First-principles data

Q: What does r2SCAN+rVV10 give for Ag4 Br2 Cl5 (P-1)?
A: The states at the Fermi level per eV per atom of its element (Ag 4d) is 0.42, the states at the Fermi level per eV per atom of its element (Br 4p) is 0.70 and the states at the Fermi level per eV per atom of its element (Cl 3p) is 0.35.